{"compound": "bilayer of α-In2Se3-type In2S3 (fourfold side down) sliding from AbBcA BcCaB to AbBcA CaAbC stacking", "system": "stacking listed bottom to top, anions in uppercase", "method": "DFT-LDA", "remark": "not checked against measurements; rough, as the gap is nearly or fully closed; a layer's own planes slip at some shifts, so it may keep its form only by symmetry", "change in the electrostatic potential step (vacuum above minus below) [mV]": -6.1, "switchable 2D polarization (half the magnitude of the change in the vertical dipole per area) [pC/m]": 0.027, "peak interlayer shear stress (out of AbBcA BcCaB stacking) [MPa]": 426}
{"compound": "Si36O75H6 model of amorphous SiO2 with a 1:6 OH-to-Si ratio", "system": "reaction Si-OH + H2 → Si-H + H2O of one molecule with one Si-OH bond, scissile bond 1.62 Å, one site picked for a low-lying TS, Si reaction center bound to 4 O, departing O bound to 1 H and 1 Si at 118° from the scissile bond", "method": "rev-vdW-DF2 on r2SCAN+rVV10 geometries", "remark": "barely checked against measurements; the glass is a bond-switching model; probably about 0.2 eV too low, to judge by coupled cluster on molecules", "transition-state energy (relative to the free gas and the empty glass) [eV]": 2.10, "activation barrier (from the molecule's lowest state beside the bond) [eV]": 2.04}
{"compound": "gas-phase dissociative electron attachment e⁻ + InCl(NMe2)2 → In(NMe2)2 + Cl⁻", "method": "r2SCAN-D4//ωB97X-D3(BJ)", "remark": "not checked against measurements", "thermochemical threshold energy at 0 K [eV]": 0.25}
{"compound": "glassy Ga2O3", "system": "O atom (bonded to 4 Ga; 2.47 Å from the defect) at interstitial H (charge -1; as H on metal; nearest metals Ga at 1.6 Å, Ga at 2.8 Å, Ga at 2.9 Å, Ga at 3.0 Å and Ga at 3.2 Å)", "method": "HSE06 on r2SCAN geometries", "remark": "such values missed their lab check; a learned potential made the glass; usually not the lowest form at this charge", "quadrupole coupling C_Q of ¹⁷O [MHz]": 4.06}
{"compound": "reaction CH3C(CH2)C(CH3)CH3* → dmbd* + H* on Al-terminated RuAl(100)", "system": "dmbd: 2,3-dimethylbutadiene", "method": "optB88-vdW//rev-vdW-DF2", "remark": "the same calculation in rev-vdW-DF2 missed its lab check", "activation barrier from the adsorbed reactant [eV]": 1.24}
{"compound": "V_OH defect (one H inside an O vacancy) in a-In-Ga-Zn-O with In:Ga:Zn = 5:1:6", "system": "charge +1, with H bonded to Ga at 1.83 Å, In at 1.87 Å, Zn at 2.03 Å, and 2.40 Å from the nearest O", "method": "r²SCAN", "remark": "a learned potential made the glass; this method's wavenumbers just missed their lab check", "highest harmonic wavenumber of H [cm-1]": 1496, "Bader charge of H [e]": -0.48}
{"compound": "rutile TiO2", "system": "Er-on-Ti substitution", "method": "r2SCAN with HSE06 band edges", "remark": "the host's gap is unsure; the carriers probably lie mostly on the host's atoms; this method missed its lab check; 4f levels left out", "transition level above valence band (+1/-1) [eV]": 0.36, "transition level below conduction band (+1/-1) [eV]": 3.02}
{"compound": "Si", "system": "Cr–Al complex (Cr_{i}–Al_{Si}), charge 0, spin 5/2, about C3v symmetry, nucleus: Cr with 9 Si at 2.50 to 2.77 Å and 1 Al at 2.51 Å, part of the defect and with the most spin", "method": "DD-PBE0 on HSE06 geometries", "remark": "transition-metal guests' couplings missed their lab check; the orbital term is left out, and may be large", "isotropic ⁵³Cr hyperfine coupling a [MHz]": 15.0, "axial ⁵³Cr hyperfine coupling b (A∥ = a + 2b) [MHz]": 0.05}
{"compound": "zinc-blende GaP", "space_group": "F-43m", "system": "Au on Ga's site, net spin 2 μB at charge 0 and 1 μB at charge -1", "method": "HISS", "remark": "the spin is unsure; this method missed its lab check", "transition level above valence band (0/-1) [eV]": 0.69, "transition level below conduction band (0/-1) [eV]": 1.85}
{"compound": "ScN", "space_group": "No. 225", "system": "shear displacement of 1/2[1-10] across the (110) slip plane", "method": "r²SCAN", "remark": "not checked against measurements", "unstable stacking fault energy (relaxed only along the normal) [mJ/m²]": 1559, "fraction of the slip at the energy's maximum (relaxed only along the normal)": 0.5, "greatest restoring stress (relaxed only along the normal) [GPa]": 16.22}
{"compound": "Rh2 cluster on freestanding monolayer MoS2 with one in 16 top S atoms missing", "system": "no chemical reaction with the support", "method": "rev-vdW-DF2", "remark": "the same calculation in r2SCAN+rVV10 missed its lab check; only one of the forms has an atom in the vacancy", "energy of the heaped or upright form less the flat-lying form [eV]": 3.33}
{"compound": "*CH3C(CH)CH3 → *CH3C(C)CH3 + *H over Rh(111)", "method": "harmonic transition-state theory on RPBE//rev-vdW-DF2", "log10 of the forward rate constant in s⁻¹ (200 °C)": 12.7, "log10 of the forward rate constant in s⁻¹ (300 °C)": 12.8, "log10 of the forward rate constant in s⁻¹ (400 °C)": 12.9, "log10 of the backward rate constant in s⁻¹ (300 °C, per site at unit coverages)": 7.4}